α-cristobalite SiO2(101) with 4.9 single silanols per nm², band of the symmetric Ga-C stretch of CH3 bonded to Ga (one mode per cell) at the reacting site after the step Hf-O-H* + GaMe3 → Hf-O-GaMe2* + CH4 (earlier: HfCl4 binds at O-H and loses Cl as HCl, then H2O replaces the grafted group's Cl with OH, releasing HCl (three times)), 1.6 nm² cell
functional: r2SCAN+rVV10
remark: not checked against measurements; the product may have lower forms
IIR per cell (E ⊥ surface): 2.0 km/mol